Calculated properties

PtPdV6Si2Ge2 [Pm] | PET-OMat-S (machine-learned potential) | bulk modulus K 168 GPa
SrAsP$_2$ [P$\bar{1}$] | DFT (PBEsol) | bulk modulus K 49 GPa
V$_3$SiGe$_5$ [C2] | PET-MAD-S 1.6 (machine-learned potential) | bulk modulus K 145 GPa
MnFeGe [Pnma] | MACE-MPA-0 (machine-learned potential) | bulk modulus K 134 GPa